According to hybrid DFT (HSE06), a (110) slab of SrTe (strontium telluride) (~9 Å thick, outermost Sr replaced by Pb) has an electron affinity of 4.1 eV.
At the HSEsol level, a neutral N vacancy (next to 3 Si) in Ge3Si3N8 in P-6 (28-atom supercell) shows a computed widest gap near the Fermi level of 2.949 eV, a computed gap between filled and empty levels of 0.000 eV and a largest spin moment on one atom of 0.105 μB.
At the PET-MAD-S 1.6 (machine-learned potential) level, SnSi5GeC5 in Pm shows a formation energy of 0.2 eV/atom.
According to DFT (r2SCAN), a neutral Sr vacancy in Sr2HfSnO6 in C2/m (30-atom supercell) has a net spin moment of the cell of 2 μB and a largest spin moment on one atom of 0.188 μB.
According to SCAN, a sheet of Pb2SO has an electron affinity of 2.9 eV.
According to DFT (PBEsol), a neutral In vacancy in InAs (indium arsenide) in P3m1 (In-rich chemical potentials, 36 atoms per supercell, biaxial ε∥ = +2% in (0001)) (remark: doubtful) has a formation energy of 3.5 eV.
At the PBE0@PBE level, the (110) facet of pyrite-type zinc diselenide (thickness t = 4.4 Å) shows a computed band gap of 2.7 eV.
According to DFT (PBE), Ag at the Sn position (site 2 of 2) in a sheet of CdSn3O4 (8.33% Ag-doped) has a height between the outermost atoms of 2.369 Å, a mean distance from the doped site to its 4 nearest neighbours of 2.526 Å and a change in area per atom of 0.923 %.
At the PBEsol+D3(BJ) level, a (110) slab of Cd2As2O7 (cadmium pyroarsenate) (ca. 11 Å thick) shows a computed smallest direct gap of 2.118 eV.
According to DFT (LDA), In at the Ge position (site 1 of 2) in GeSi2N4 in Pm (1-in-4 replacement) (remark: doubtful: it includes the strain energy of another functional's geometry) has a substitution energy of 3.2 eV.
At the r2SCAN+D3(BJ) level, In3GaSe4 in Pm shows a hole mass (harmonic mean over directions) of 0.238 m_e.
At the DFT (PBE) level, Zr2Pt2SiGe3 in Pmm2 (remark: doubtful: it includes the strain energy of another functional's geometry) shows an energy of mixing from ZrPtSi2 and ZrPtGe2 in the Pmma structure of 4.459 meV/atom.
At the PET-OMat-S (machine-learned potential) level, Cs2PbSnICl5 in Pmmm shows a formation energy of -1.5 eV/atom.
According to r2SCAN+rVV10, a neutral vanadium-on-W antisite defect in WVS4 in Amm2 (biaxially strained by -3% in the (10-10) plane, supercell of 24 atoms, pure-element chemical potentials) (remark: doubtful: it includes the strain energy of another functional's geometry) has a formation energy of -0.3 eV.
At the PBE+D3(BJ) level, a neutral In vacancy (next to 4 P) in In2NP in R3m (32-atom supercell) (remark: doubtful) shows a net spin moment of the cell of 0.484 μB and a largest spin moment on one atom of 0.068 μB.
According to MACE-MPA-0 (machine-learned potential), Cu3AgSO in R3m (remark: doubtful: it relaxed to a cell whose proportions differ from the given one's by over 8%) has a bulk modulus of 45 GPa.
At the DFT (PBE) level, a neutral Si vacancy (site 2 of 3) in GeSi3O8 in Pmmm (36-atom supercell) (remark: doubtful: the moment doesn't fit the electron count, so bands are partly filled on this k-mesh) shows a net spin moment of the cell of 1.589 μB and a largest spin moment on one atom of 0.241 μB.
According to PBEsol+D3, a 2D sheet of rhombohedral bismuth triiodide (2L) has an electron affinity of 4.0 eV.
According to DFT (PBE), a neutral Fe-on-Pd antisite defect in Fe2Pt3PdNi2 in Cmmm (32-atom supercell) has a mean outward shift of the defect site's first shell of neighbours of -0.047 Å and a largest shift of a host atom of 0.064 Å.
At the DFT (PBE) level, the (11-20) facet of RhCo in P-6m2 (thickness t = 8.0 Å) shows a net magnetic moment of 1.4 μB/atom.
At the PBE+D3(BJ) level, Se at the F position in L-antimony(III) oxyfluoride (1-in-8 replacement) shows a lattice constant a of 8.957 Å, a lattice constant b of 4.119 Å, a lattice constant c of 5.673 Å, a mean distance from the doped site to its nearest neighbour of 2.600 Å and a change in volume per atom of 6.063 %.
At the DFT (PBEsol) level, YAlO3 in R32 shows a mean electron effective mass of 0.48 m_e.
At the mBJ level, α-cristobalite silica in P41212 shows a computed widest gap near the Fermi level of 8.627 eV and a computed gap between filled and empty levels of 8.627 eV. In the lab, SiO2 (quartz, P3121) shows a band gap of 9.0 eV (approximate).
At the hybrid DFT (HSE06) level, the (11-20) facet of TiSiC2 in P63mc (thickness t = 8.0 Å) shows a computed smallest direct gap of 1.673 eV.
According to RPBE, the (0001) facet of 4H-germanium (slab thickness 6.7 Å, H-passivated) (remark: doubtful: it includes the strain energy of another functional's geometry) has a surface energy relative to the bulk and H2 molecules of 0.224 J/m².
At the DFT (PBEsol) level, SmScIr4 in F-43m shows a lattice constant a of 7.439 Å.
At the DFT (PBE) level, Ta3Se3S in Cm shows a density of 10.04 g/cm³, a mean distance to the nearest neighbour of 2.586 Å, a lattice constant a of 14.02 Å, a lattice constant b of 3.316 Å, a lattice constant c of 6.286 Å and a β of the conventional cell of 113.3 °.
According to DFT (PBE), SiGe in P-3m1 has a lattice constant a of 3.951 Å, a lattice constant c of 6.527 Å, a density of 3.791 g/cm³, a mean distance to the nearest neighbour of 2.422 Å and a shortest distance between two atoms other than H of 2.402 Å.
At the DFT (r2SCAN) level, the (100) facet of Li2GeO3 (lithium metagermanate) in Cmc21 (thickness t = 9.7 Å) shows a mean distance to the nearest neighbour of 1.788 Å, a distance between the film's outermost nuclei of 7.907 Å and a shortest distance between two atoms of 1.708 Å.
According to DFT (PBE), Cd at the Ga position (next to 2 As and 2 Sb) in GaAlAsSb in Cm (1-in-8 replacement) has a computed gap between filled and empty levels of 0.000 eV.
At the DFT (PBEsol) level, the (001) facet of FeAs4 in C2/c (thickness t = 8.9 Å) (remark: doubtful) shows a mean distance to the nearest neighbour of 2.296 Å, a distance between the film's outermost nuclei of 6.868 Å and a shortest distance between two atoms of 2.214 Å.
According to DFT (PBEsol), Li5Al4 in P-3m1 has a computed band gap of 0.0 eV.